DFT results

crystal & system & method & remark & result \\
\hline
C2 adsorbed on the Ni (111) facet & - & rev-vdW-DF2 & - & net adsorbate charge (Bader partitioning of the electron density) -0.87 e; adsorption-induced work function change at a coverage of one adsorbate per 0.85 nm² 0.22 eV; highest harmonic wavenumber of the adsorbate 1398 cm^-1 \\
SiHCH3 adsorbed on Ru(0001) & - & rev-vdW-DF2 & a bond is so stretched that an adsorbate may be little more than its pieces & net adsorbate charge (Bader partitioning of the electron density) 0.43 e; adsorption-induced work function change at a coverage of one adsorbate per 1.02 nm² -0.54 eV; highest harmonic wavenumber of the adsorbate 3035 cm^-1 \\
CHNH₂ adsorbed on the Cu (111) facet & - & rev-vdW-DF2 & - & net adsorbate charge (Bader partitioning of the electron density) -0.04 e; adsorption-induced work function change at a coverage of one adsorbate per 0.9 nm² -1.15 eV; highest harmonic wavenumber of the adsorbate 3482 cm^-1 \\
CF3COOH adsorbed on α-quartz SiO2(0001) with 9.7 geminal silanols per nm² & coverage 0.70 per nm², intact & r2SCAN+rVV10 & - & Bader net charge on the adsorbed molecule or its fragments -0.02 e; shift in the local vacuum level above the surface upon adsorption 0.09 eV \\
NiCp adsorbed on Al/Ni-terminated NiAl(110) & - & rev-vdW-DF2 & - & net adsorbate charge (Bader partitioning of the electron density) -0.62 e; adsorption-induced work function change at a coverage of one adsorbate per 0.94 nm² -0.50 eV; highest harmonic wavenumber of the adsorbate 3152 cm^-1 \\
acetone adsorbed on bare α-Al2O3(0001) & coverage 0.73 per nm², intact & r2SCAN+rVV10 & - & Bader net charge on the adsorbed molecule or its fragments 0.01 e; shift in the local vacuum level above the surface upon adsorption -1.00 eV \\
AlCl₃ adsorbed on W(110)-(2×1)-O with 0.5 ML O in threefold hollows & coverage 0.88 per nm², intact & r2SCAN+rVV10 & at best metastable, as a reacted form is lower in r2SCAN+rVV10 & Bader net charge on the adsorbed molecule or its fragments 0.15 e; Δφ upon adsorption 0.40 eV \\
SiHF* on Si-terminated TiSi₂(021) (C49 phase, cell with a < c < b) & - & rev-vdW-DF2 & - & net adsorbate charge (Bader partitioning of the electron density) 0.01 e; adsorption-induced work function change at a coverage of one adsorbate per 1.36 nm² 0.04 eV; highest harmonic wavenumber of the adsorbate 2104 cm^-1 \\
Co(Me-amd) adsorbed on Co/Si-terminated CoSi(100) & Me-amd: N,N'-dimethylacetamidinate & rev-vdW-DF2 & - & net adsorbate charge (Bader partitioning of the electron density) -0.80 e; adsorption-induced work function change at a coverage of one adsorbate per 1.17 nm² -1.30 eV; highest harmonic wavenumber of the adsorbate 3064 cm^-1 \\
Hf(cyclo[CCHCHCHCH])Cl3 adsorbed on Hf/N-terminated HfN(100) & - & rev-vdW-DF2 & - & net adsorbate charge (Bader partitioning of the electron density) -1.40 e; adsorption-induced work function change at a coverage of one adsorbate per 1.03 nm² 0.89 eV; highest harmonic wavenumber of the adsorbate 3096 cm^-1 \\
Ta(HCl)(NH₂)Cl₂_ad on N-term. ε-TaN(101̄1) & - & rev-vdW-DF2 & some starts fell apart, so it may be short-lived & net adsorbate charge (Bader partitioning of the electron density) -0.52 e; adsorption-induced work function change at a coverage of one adsorbate per 1.12 nm² -0.48 eV; highest harmonic wavenumber of the adsorbate 3422 cm^-1 \\
MoO₂Cl₂ adsorbate on a tetragonal MoSi₂(112) slab with Si termination and a pre-existing O adlayer of 12.1 atoms nm⁻² & 1.24 nm² cell & rev-vdW-DF2 & the surface itself rearranges; an adsorbed state may be short-lived; it may split as it lands; the layer has a lower arrangement that the search missed; may include a further rebuilding of the surface & net adsorbate charge (Bader partitioning of the electron density) -0.42 e; work function shift upon adsorption -0.21 eV; highest harmonic wavenumber of the adsorbate 1001 cm^-1 \\
Mo(NH₃)(PF₃) adsorbed on the Mo/N-terminated (001) surface of β-Mo₂N & - & rev-vdW-DF2 & some starts fell apart, so it may be short-lived & net adsorbate charge (Bader partitioning of the electron density) 0.05 e; adsorption-induced work function change at a coverage of one adsorbate per 1.08 nm² -0.32 eV; highest harmonic wavenumber of the adsorbate 3441 cm^-1 \\
incoming H atom adsorbed on Mo(110) with 2.3 C₆H₆ per nm² already on the surface & 1.75 nm² cell & rev-vdW-DF2 & - & net adsorbate charge (Bader partitioning of the electron density) -0.47 e; work function shift upon adsorption 0.01 eV; highest harmonic wavenumber of the adsorbate 1197 cm^-1 \\
CH₃C* on Co/Si-terminated CoSi₂(110) & - & rev-vdW-DF2 & - & net adsorbate charge (Bader partitioning of the electron density) -1.52 e; adsorption-induced work function change at a coverage of one adsorbate per 1.21 nm² -0.31 eV; highest harmonic wavenumber of the adsorbate 2998 cm^-1 \\
CH₃CH on the Si-terminated PtSi(011) surface (axes b < a < c) & - & rev-vdW-DF2 & - & net adsorbate charge (Bader partitioning of the electron density) -0.72 e; adsorption-induced work function change at a coverage of one adsorbate per 1.58 nm² -0.22 eV; highest harmonic wavenumber of the adsorbate 3009 cm^-1 \\
NH3 adsorbed on bare tetragonal SrTiO3(001), SrO-ended & coverage 0.83 per nm², intact & r2SCAN+rVV10 & the real surface's reconstruction is left out & Bader net charge on the adsorbed molecule or its fragments -0.05 e; shift in the local vacuum level above the surface upon adsorption 0.02 eV \\
WCl₅ precursor or reactant on a fluorinated monoclinic HfO₂(1̄11) surface with 18.3 fluorine atoms per nm² & coverage 0.76 per nm², intact & r2SCAN+rVV10 & the surface is metastable, as it has a lower form; a bond of the surface opens & Bader net charge on the adsorbed molecule or its fragments 0.16 e; shift in the local vacuum level above the surface upon adsorption -0.83 eV; adsorbate magnetic moment, Hirshfeld spin analysis, magnitude 0.97 μ_B \\
RhCl adsorbed on Rh(111) precovered with 7.9 O per nm² & 1.01 nm² cell & rev-vdW-DF2 & the layer rearranges into a higher form than its reference, and a lower one may exist; the search may have missed a lower arrangement of the layer & net adsorbate charge (Bader partitioning of the electron density) 0.13 e; work function shift upon adsorption -0.42 eV; highest harmonic wavenumber of the adsorbate 276 cm^-1 \\
AsH₃ adsorbed on the clean Co(0001) surface & coverage 1.19 per nm², intact & r2SCAN+rVV10 & at best metastable, as a reacted form is lower in r2SCAN+rVV10 & Bader net charge on the adsorbed molecule or its fragments 0.11 e; Δφ upon adsorption -0.78 eV; adsorbate magnetic moment, Hirshfeld spin analysis, magnitude 0.07 μ_B \\
GaMe3 adsorbed on fluorinated wurtzite ZnO(10-10), with 11.9 F per nm² & coverage 0.75 per nm², intact & r2SCAN+rVV10 & partly dissociated, with a bond stretched by over 18%; the surface is metastable, as it has a lower form; at best metastable, as a reacted form is lower in r2SCAN+rVV10; a bond of the surface opens & Bader net charge on the adsorbed molecule or its fragments 0.33 e; shift in the local vacuum level above the surface upon adsorption -1.13 eV \\
1,2,4-triazole adsorbed on bare α-MoO3(010) & coverage 0.77 per nm², intact & r2SCAN+rVV10 & - & Bader net charge on the adsorbed molecule or its fragments 0.04 e; shift in the local vacuum level above the surface upon adsorption -0.48 eV \\
CHCO adsorbed on the Ir (111) facet & - & rev-vdW-DF2 & - & net adsorbate charge (Bader partitioning of the electron density) -0.32 e; adsorption-induced work function change at a coverage of one adsorbate per 1.03 nm² 0.18 eV; highest harmonic wavenumber of the adsorbate 2985 cm^-1 \\
tmm adsorbed on Si-terminated tetragonal WSi2(112) & tmm: trimethylenemethane & rev-vdW-DF2 & - & net adsorbate charge (Bader partitioning of the electron density) -1.13 e; adsorption-induced work function change at a coverage of one adsorbate per 1.24 nm² -0.38 eV; highest harmonic wavenumber of the adsorbate 3136 cm^-1 \\